Calculated properties

BaPbS₂ (11-20) surface (R-3m), 6.5 Å film / SevenNet-0 (machine-learned potential) / E_surf: 0.56 J m-2
ordered In₀.₂Ga₀.₈Sb (11-20) surface (R3m), 8.9 Å film / SevenNet-l3i5 (machine-learned potential) / E_surf: 0.33 J m-2
corundum-type In2O3 (R-3c), (0001) surface, 12.1 Å film / PBEsol / E_surf: 1.22 J m-2
InTe (101) surface (I4/mcm), 5.4 Å film / PBE / EA: 4.06 eV